Calculated properties

BiScS3 [No. 62] (temperature: 300, mass of: Sc, mass: 114.8) was studied in Boltzmann equation in r2SCAN+rVV10, with Sc's mass set to 114.8, where its wave-like tunneling fraction of the lattice thermal conductivity at 300 K from the Boltzmann transport equation in r2SCAN with the mass of one element altered equals 7.07 %, its four-phonon contribution to the total scattering rate of heat-carrying phonons at 300 K with one element's mass modified (BTE, r2SCAN) equals 8.7 %, its phonon mean free path at 50% cumulative lattice thermal conductivity at 300 K (BTE, r2SCAN, one element's mass changed) equals 32.7 nm, its a-axis lattice thermal conductivity κ_lat at 300 K with mass substitution on one element (r2SCAN, phonon BTE) equals 1.51 W m⁻¹ K⁻¹, its r2SCAN lattice thermal conductivity κ_lat in the b direction at 300 K from the Boltzmann transport equation with one element's mass altered equals 4.06 W m⁻¹ K⁻¹ and its κL along c at 300 K (r2SCAN BTE, mass of one atomic species changed) equals 1.15 W m⁻¹ K⁻¹.

Rh2As [Fm-3m] was studied in r²SCAN, where its cell volume per atom equals 15.4 Å3/atom.

Within r²SCAN, the AgCuHgSiSe4(1 0 1) surface [No. 82] (remark: may be polar) is found to have a surface energy γ of 0.37 J/m².

Within Boltzmann equation in r2SCAN+rVV10, with Cd's mass set to 24.3, chalcopyrite CdSiAs2 [I-42d] (temperature: 300, mass of: Cd, mass: 24.3) is found to have a Tr(κph)/3 at T = 300 K from the phonon Boltzmann equation at the r2SCAN level, with one atomic species assigned a different mass of 15.45 W m⁻¹ K⁻¹, a maximum directional κL at 300 K from the r2SCAN phonon Boltzmann transport equation with one element's mass modified of 16.29 W m⁻¹ K⁻¹, a r2SCAN BTE phonon thermal conductivity κph in the direction of poorest heat conduction at 300 K, with one element assigned a different mass of 13.77 W m⁻¹ K⁻¹, a ratio of κph along the most conductive direction to that along the least conductive at 300 K with one element assigned a different mass (Boltzmann transport, r²SCAN meta-GGA) of 1.18, a mean phonon thermal conductivity of the isotopically pure crystal at 300 K from the Boltzmann transport equation in r2SCAN, with the mass of one element altered of 15.54 W m⁻¹ K⁻¹ and a mean relative phonon linewidth at 300 K (BTE, r2SCAN, one element's mass changed) of 0.67 %.

LiAlTe2 [I-42d] was studied in evGW0, where its calculated energy band gap equals 3.93 eV.

Within PBEsol, the TaVC2(10-14) surface [No. 166] is found to have a surface energy γ of 1.68 J/m².

Within r²SCAN, MgAg3 [No. 139] is found to have a calculated energy band gap of 0.00 eV.

Within r²SCAN, Ni2AlGe3 [No. 20] is found to have a magnetization M of 0.00 Bohr magnetons per atom.